First-principles data

- Si2 adsorbed on the Rh (111) facet: rev-vdW-DF2 (remark: an adsorbate's atoms are at most weakly bonded to each other; some starts fell apart, so it may be short-lived) shortest Si-Rh distance (adsorbate Si, surface Rh) 2.31 Å, internal Si-Si bond length of the adsorbate 2.89 Å